Within r²SCAN on HSE06 geometries, a defect pair of a hydrogen interstitial and a titanium-on-hafnium substitution in ferroelectric orthorhombic hafnium dioxide (charge +2, spin 1/2, about C1 symmetry, nucleus: O with 1 Ti at 2.07 Å, 2 Hf at 2.16 to 2.31 Å and 1 O at 2.23 Å, with the most spin) (remark: the electron may be partly the host's own; in a test radical the isotropic part was over 25% off the all-electron value) is found to have a Fermi contact hyperfine coupling a_iso of ¹⁷O of -83.1 MHz and an axial component of the ¹⁷O hyperfine tensor, (A∥ − A_iso)/2 of -78.5 MHz.

A defect pair of a titanium-on-zirconium substitution and a fluorine-on-oxygen substitution in monoclinic zirconium oxide (charge -1, spin 1, on the O site with 3 Zr at a mean 2.09 Å, about C1 symmetry, nucleus: O with 3 Zr at 2.12 to 2.20 Å and 1 Ti at 2.29 Å, 2.29 Å from the atom with the most spin) was studied in HSE06, where its Fermi contact hyperfine coupling a_iso of ¹⁷O equals 1.89 MHz, its axial component of the ¹⁷O hyperfine tensor, (A∥ − A_iso)/2 equals 0.50 MHz, its spin-up minus spin-down electron count in the atom's Voronoi cell equals 0.024 electrons, its atomic s spin population ρs (PAW sphere) equals -0.001 electrons and its l = 1 component of the spin population in the atom's PAW sphere equals -0.002 electrons.

Within DD-PBE0 on HSE06 geometries, Ti on Hf's site in HfSiO4 (space group I41/amd) (charge +1, spin 1/2, about C1 symmetry, nucleus: O with 1 Si at 1.67 Å and 1 Hf at 2.13 Å, with the most spin) is found to have a Fermi contact hyperfine coupling a_iso of ¹⁷O of -52.3 MHz, an axial component of the ¹⁷O hyperfine tensor, (A∥ − A_iso)/2 of -108 MHz, a quadrupolar coupling constant χ of oxygen-17 of -11.8 MHz and a spin-up minus spin-down electron count in the atom's Voronoi cell of 0.684 electrons.

A defect pair of a hafnium-on-aluminum substitution and a gallium-on-aluminum substitution in theta-aluminium oxide (charge 0, spin 1/2, on the Al site with 4 O at a mean 1.77 Å and the Al site with 6 O at a mean 1.93 Å, about C1 symmetry, nucleus: O with 2 Al at 1.76 to 1.80 Å and 1 Ga at 1.87 Å, 3.24 Å from the atom with the most spin) was studied in PBEsol on HSE06 geometries (remark: this charge is never the stable one), where its Fermi contact hyperfine coupling a_iso of ¹⁷O equals -148 MHz, its axial component of the ¹⁷O hyperfine tensor, (A∥ − A_iso)/2 equals -15.3 MHz, its quadrupolar coupling constant χ of oxygen-17 equals 4.03 MHz and its spin-up minus spin-down electron count in the atom's Voronoi cell equals 0.113 electrons.